| Crystal | Symmetry | System | Method | Remark | Energy relative to the ferromagnetically initialized state [meV per Cr atom] |
|---|---|---|---|---|---|
| orthorhombic intermetallic CrNi₃Al₂ | #65 | spins up-up-down | OFR2 | doubtful | 99.73 |
| monoclinic CrTe₂ (chromium telluride) | #12 | spins up-up-down | mBEEF | doubtful | 48.29 |
| Ti3CrCN | Amm2 | spins up-up-down | r2SCAN meta-GGA | doubtful | 8.628 |
| monoclinic Cr₂CdC (chromium cadmium carbide) | #8 | spins up-up-down | rVV10 | doubtful: it includes the strain energy of another functional's geometry | 0.019 |
| Sc2CrAuC | Cmmm | spins 120° spiral | WC | doubtful | 29.90 |